Calculated properties

- Ga2Al3AsSb4 (Cm, No. 8), -1% uniaxial deformation along [010]: DFT-r2SCAN directional harmonic mean hole mass ⟨1/mh*⟩⁻¹ 0.154 m_0, strain energy 0.822 meV atom⁻¹, tension-positive uniaxial stress -0.918 GPa